DFT results

| Formula | Space group | Functional | Result |
|---|---|---|---|
| Au2 Pd1 Se6 Si2 | Pbam, #55 | r2SCAN+rVV10 | bulk elastic modulus 24 GPa |
| B8 Ca1 O16 Sr3 | P2, #3 | r²SCAN | static dielectric constant κ 7 |